HSE06 hybrid DFT run on ordered Ba0.5Sr2.5OS2 in Cm finished: theoretical density = 4.146 g/cm³, mean NN distance = 2.798 Å, cell parameter a = 21.40 Å, cell length b = 4.059 Å, lattice parameter c = 7.181 Å, β angle of the conventional unit cell = 109.2 °
MACE-MPA-0 (machine-learned potential) run on SrSi4O9 in C2 (remark: without LO-TO splitting) finished: highest optical phonon frequency at Γ = 994 cm-1
WC run on TaCu in P4/mmm finished: DOS within ~0.2 eV of EF = 0.856 states/eV per atom, average vF = 5.136 10⁵ m/s, intraband plasma frequency ωp (isotropic average) = 7.069 eV, free-carrier plasma energy in the ab plane = 7.940 eV, unscreened plasma frequency along c = 4.882 eV, directionally averaged resistivity–mean free path product = 6.200 10⁻¹⁶ Ω m²
DFT-LDA run on SrCaAuBi in F-43m finished: calculated band gap = 0.2 eV
optB88-vdW run on CoNiB2 in Amm2, at 8 GPa finished: DOS within ~0.2 eV of EF = 0.508 states/eV per atom, average vF = 3.334 10⁵ m/s
HSE06 hybrid DFT run on ordered Ge0.75Si0.25 in P-4m2 finished: calculated band gap = 0.9 eV
DFT (PBEsol) run on TiRh4Zn2Ga in P4/mmm (remark: without LO-TO splitting) finished: highest optical phonon frequency at Γ = 288 cm-1
DFT (PBEsol) run on Ca2Cu2PAs in P-6m2, +1.6% uniaxial strain along [1-100] finished: calculated band gap = 0.0 eV
r2SCAN meta-GGA run on NaBeP in P63/mmc finished: ΔEf = -0.6 eV atom⁻¹
rev-vdW-DF2 run on ZrZnCuIn in F-43m finished: DOS within ~0.2 eV of EF = 0.373 states/eV per atom, average vF = 4.422 10⁵ m/s
MS1 run on WSi in P2_13 finished: DOS within ~0.2 eV of EF = 0.555 states/eV per atom
DFT (PBEsol) run on Nb2Ge3 in I4/mmm finished: ΔEf = -0.3 eV atom⁻¹